- hexagonal GaN, fluorine–calcium complex ($\mathrm{F_{N}}$–$\mathrm{Ca_{Ga}}$), Cs geometry, charge q = +1: RPBE at r2SCAN's lattice mean F–Ga distance (defect F to 2 Ga neighbours) 2.136 Å